Relaxed structures from a DFT study of gaseous Cr(CO)4(SMe2); name: tetracarbonyl(dimethyl sulfide)chromium

They can include metastable forms and fragments. An ion may have rearranged or come apart. Learned potentials proposed many of the starting structures.

The neutral form of Cr(CO)4(SMe2) (6 C, 1 Cr, 6 H, 4 O and 1 S atoms, singlet), relaxed in ωB97X-D3(BJ):
18
pbc="F F F"
Cr 0.599 -0.282 -1.181
C -0.483 1.181 -1.343
O -1.18 2.1 -1.386
C 1.13 -0.232 -2.964
O 1.444 -0.182 -4.069
C -0.864 -1.358 -1.727
O -1.778 -1.938 -2.108
C 2.036 0.895 -0.799
O 2.862 1.671 -0.624
C -1.458 -1.03 1.449
S 0.282 -0.805 1.07
C 0.643 0.6 2.125
H -1.585 -1.223 2.524
H -1.81 -1.901 0.881
H -2.031 -0.143 1.147
H 0.047 1.471 1.817
H 1.71 0.832 2.013
H 0.434 0.345 3.174

The cation of Cr(CO)4(SMe2) (6 C, 1 Cr, 6 H, 4 O and 1 S atoms, charge +1, doublet), relaxed in ωB97X-D3(BJ):
18
pbc="F F F"
Cr 0.656 1.123 -0.541
C 1.54 2.907 -0.748
O 2.031 3.918 -0.834
C 2.381 0.303 -0.187
O 3.385 -0.166 0.048
C -1.061 1.922 -0.973
O -2.066 2.398 -1.194
C 0.334 1.36 1.363
O 0.119 1.438 2.47
C -2.032 -1.095 -0.241
S -0.299 -0.987 -0.695
C 0.427 -2.245 0.359
H -2.18 -0.82 0.812
H -2.596 -0.418 -0.894
H -2.374 -2.124 -0.417
H -0.063 -3.204 0.145
H 0.306 -1.985 1.42
H 1.492 -2.326 0.108

The anion of Cr(CO)4(SMe2) (6 C, 1 Cr, 6 H, 4 O and 1 S atoms, charge -1, doublet), relaxed in ωB97X-D3(BJ):
18
pbc="F F F"
Cr 0.555 -0.231 -1.186
C -0.557 1.187 -1.133
O -1.283 2.108 -1.081
C 0.93 0.013 -2.96
O 1.151 0.194 -4.092
C -0.654 -1.557 -1.706
O -1.43 -2.351 -2.073
C 2.171 0.627 -0.807
O 3.168 1.204 -0.608
C -1.477 -0.957 1.405
S 0.282 -0.8 1.073
C 0.599 0.667 2.061
H -1.661 -1.11 2.48
H -1.833 -1.829 0.84
H -2.003 -0.063 1.041
H 0.004 1.508 1.677
H 1.664 0.909 1.946
H 0.373 0.481 3.124

The neutral form of Cr(CO)3(SMe2) (5 C, 1 Cr, 6 H, 3 O and 1 S atoms, singlet), relaxed in ωB97X-D3(BJ):
16
pbc="F F F"
Cr 0.349 -1.491 0.072
C 0.318 -3.255 -0.491
O 0.245 -4.345 -0.86
C -0.397 -0.956 -1.489
O -0.898 -0.569 -2.461
C -1.315 -1.699 0.764
O -2.391 -1.811 1.18
C -0.805 1.523 0.93
S 0.762 0.653 1.022
C 1.719 1.587 -0.18
H -0.666 2.567 1.247
H -1.498 1.018 1.614
H -1.204 1.474 -0.092
H 2.705 1.108 -0.268
H 1.219 1.575 -1.158
H 1.856 2.62 0.169

The cation of Cr(CO)3(SMe2) (5 C, 1 Cr, 6 H, 3 O and 1 S atoms, charge +1, sextet), relaxed in ωB97X-D3(BJ):
16
pbc="F F F"
Cr -0.919 1.178 -0.136
C -1.287 1.666 1.926
O -1.477 1.91 3.007
C -2.759 1.22 -1.281
O -3.71 1.224 -1.879
C 0.562 2.47 -1.012
O 1.342 3.138 -1.469
C 1.39 -1.18 -1.191
S -0.156 -1.169 -0.271
C 0.41 -1.642 1.37
H 2.124 -0.493 -0.747
H 1.164 -0.874 -2.222
H 1.792 -2.202 -1.205
H 0.833 -2.655 1.325
H -0.468 -1.656 2.031
H 1.159 -0.936 1.753

The anion of Cr(CO)3(SMe2) (5 C, 1 Cr, 6 H, 3 O and 1 S atoms, charge -1, doublet), relaxed in ωB97X-D3(BJ):
16
pbc="F F F"
Cr 0.266 -1.492 -0.033
C 0.481 -3.178 -0.723
O 0.525 -4.257 -1.181
C -0.767 -0.995 -1.413
O -1.446 -0.621 -2.3
C -1.229 -1.838 0.902
O -2.235 -2.063 1.474
C -0.705 1.539 1.002
S 0.792 0.542 0.856
C 1.697 1.648 -0.251
H -0.482 2.539 1.408
H -1.376 0.995 1.679
H -1.19 1.617 0.018
H 2.674 1.184 -0.44
H 1.157 1.739 -1.205
H 1.836 2.642 0.206
